orthorhombic ordered In0.2Ga0.2Al0.6Sb (Imm2, orthorhombic) by HSE06 hybrid DFT → calculated Eg^dir 1.303 eV